Calculated properties

Within evGW@r²SCAN, hexagonal NiSrO3 in P63/mmc is found to have a photon energy at which the absorption coefficient reaches 10 μm⁻¹ of 4.497 eV, a R(589 nm) of 16.22 %, an index of refraction at 589 nm of 2.348, an Im(ñ) at 589 nm of 0.000, an index of refraction at 193 nm of 1.230 and an Im(ñ) at 193 nm of 1.600.

Within LAK, stillwellite-type PbBPO5 (+2.4% biaxial strain in the (10-10) plane) is found to have a photon energy at which the absorption coefficient reaches 10 μm⁻¹ of 5.505 eV, a R(589 nm) of 8.954 %, an index of refraction at 589 nm of 1.854, an Im(ñ) at 589 nm of 0.000, an index of refraction at 193 nm of 2.369 and an Im(ñ) at 193 nm of 0.422.

Within LAK, SnSi5N8 in Pm is found to have a photon energy at which the absorption coefficient reaches 10 μm⁻¹ of 5.368 eV, a R(589 nm) of 11.46 %, an index of refraction at 589 nm of 2.024, an Im(ñ) at 589 nm of 0.000, an index of refraction at 193 nm of 2.450 and an Im(ñ) at 193 nm of 0.357.

Within DFT (PBEsol), Lu2NbVO8 (lutetium niobium vanadium oxide) in C2 (at 1.5 GPa) is found to have a photon energy at which the absorption coefficient reaches 10 μm⁻¹ of 3.119 eV, a R(589 nm) of 19.98 %, an index of refraction at 589 nm of 2.617, an Im(ñ) at 589 nm of 0.000, an index of refraction at 193 nm of 2.282 and an Im(ñ) at 193 nm of 1.169.

LaSn2TaO6 in Fm-3m was studied in HSE06 hybrid DFT, where its photon energy at which the absorption coefficient reaches 10 μm⁻¹ equals 3.429 eV, its R(589 nm) equals 21.95 %, its index of refraction at 589 nm equals 2.763, its index of refraction at 193 nm equals 1.877 and its Im(ñ) at 193 nm equals 1.707.

Within r2SCAN meta-GGA, Sn2MgO3 (tin magnesium oxide) in Pmn21 (+2% biaxial strain in the (001) plane, other dimensions held) is found to have a photon energy at which the absorption coefficient reaches 10 μm⁻¹ of 2.248 eV, a R(589 nm) of 24.37 %, an index of refraction at 589 nm of 2.934, an Im(ñ) at 589 nm of 0.200, an index of refraction at 193 nm of 1.703 and an Im(ñ) at 193 nm of 1.047.

As4Se2S3 in C2/c (-2.4% uniaxial strain along [100]) was studied in r²SCAN+rVV10, where its photon energy at which the absorption coefficient reaches 10 μm⁻¹ equals 1.763 eV, its R(589 nm) equals 36.24 %, its index of refraction at 589 nm equals 3.778, its index of refraction at 193 nm equals 1.974 and its Im(ñ) at 193 nm equals 1.806.

Within r2SCAN meta-GGA, MgHfPb2O6 (magnesium hafnium lead oxide) in F-43m is found to have a photon energy at which the absorption coefficient reaches 10 μm⁻¹ of 3.591 eV, a R(589 nm) of 17.02 %, an index of refraction at 589 nm of 2.405, an Im(ñ) at 589 nm of 0.000, an index of refraction at 193 nm of 1.887 and an Im(ñ) at 193 nm of 1.375.

TaLaN2O in Fmmm (started as Fmmm) was studied in mBJ, where its photon energy at which the absorption coefficient reaches 10 μm⁻¹ equals 2.308 eV, its R(589 nm) equals 28.35 %, its index of refraction at 589 nm equals 3.244, its Im(ñ) at 589 nm equals 0.314, its index of refraction at 193 nm equals 2.156 and its Im(ñ) at 193 nm equals 1.096.

orthorhombic perovskite TiCdO3 in Pnma (+1.6% uniaxial strain along [001]) was studied in DFT (PBEsol), where its photon energy at which the absorption coefficient reaches 10 μm⁻¹ equals 2.558 eV, its R(589 nm) equals 27.01 %, its index of refraction at 589 nm equals 3.164, its Im(ñ) at 589 nm equals 0.001, its index of refraction at 193 nm equals 1.963 and its Im(ñ) at 193 nm equals 1.238.

Within mBJ, Rb2KNb3O9 (rubidium potassium niobium oxide) in P3m1 (at 12 GPa) is found to have a photon energy at which the absorption coefficient reaches 10 μm⁻¹ of 3.790 eV, a R(589 nm) of 15.89 %, an index of refraction at 589 nm of 2.326, an Im(ñ) at 589 nm of 0.000, an index of refraction at 193 nm of 0.772 and an Im(ñ) at 193 nm of 1.321.

Within r2SCAN meta-GGA, Sc2Se3 (scandium selenide) in Pnma is found to have a photon energy at which the absorption coefficient reaches 10 μm⁻¹ of 1.730 eV, a R(589 nm) of 35.63 %, an index of refraction at 589 nm of 3.847, an Im(ñ) at 589 nm of 0.642, an index of refraction at 193 nm of 1.379 and an Im(ñ) at 193 nm of 1.693.

CuAu-ordered CuInS2 in P-4m2 (-0.8% biaxial strain in the (001) plane) was studied in HSE06 hybrid DFT, where its photon energy at which the absorption coefficient reaches 10 μm⁻¹ equals 2.934 eV, its R(589 nm) equals 19.95 %, its index of refraction at 589 nm equals 2.603, its Im(ñ) at 589 nm equals 0.161, its index of refraction at 193 nm equals 2.425 and its Im(ñ) at 193 nm equals 1.380. In experiments on unstrained CuInS2 (chalcopyrite, I-42d), the refractive index is 2.6.

NbBaSbO6 in P312 was studied in r2SCAN meta-GGA, where its photon energy at which the absorption coefficient reaches 10 μm⁻¹ equals 4.179 eV, its R(589 nm) equals 11.78 %, its index of refraction at 589 nm equals 2.045, its Im(ñ) at 589 nm equals 0.000, its index of refraction at 193 nm equals 1.937 and its Im(ñ) at 193 nm equals 0.499.

Within DFT (PBEsol), KCN in Cc (at 2 GPa) is found to have a photon energy at which the absorption coefficient reaches 10 μm⁻¹ of 6.054 eV, a R(589 nm) of 5.674 %, an index of refraction at 589 nm of 1.625, an Im(ñ) at 589 nm of 0.000, an index of refraction at 193 nm of 2.069 and an Im(ñ) at 193 nm of 0.243. In the lab, KCN (Fm-3m) at ambient pressure shows a refractive index of 1.41 (single crystal, at 589 nm, 298 K).

Within r2SCAN meta-GGA, W2AlInO8 (tungsten aluminum indium oxide) in Cm is found to have a photon energy at which the absorption coefficient reaches 10 μm⁻¹ of 3.038 eV, an index of refraction at 589 nm of 2.633, an Im(ñ) at 589 nm of 0.038, an index of refraction at 193 nm of 1.764 and an Im(ñ) at 193 nm of 0.775.